{"compound": "a free-standing (101) film of 8 cation layers cut from polar orthorhombic (Pca21) ZrO2", "system": "polar axis c, with 1 × (O added as a peroxide) on each face per 37 Å² cell", "method": "PBEsol on r2SCAN+rVV10 geometries", "remark": "not checked against measurements", "energy of the crystal that it was cut from relative to the bulk monoclinic (P21/c) phase [meV per cation]": 52.3}
{"compound": "isolated slab with 5 metal-atom layers built from bulk Fm-3m HfO₂ in the (111) orientation", "system": "with 2 × (O replaced by NH) on each face per 44 Å² cell", "method": "LDA on r2SCAN+rVV10 geometries", "remark": "not checked against measurements", "energy of the crystal that it was cut from relative to the bulk monoclinic (P21/c) phase [meV per cation]": 166.0}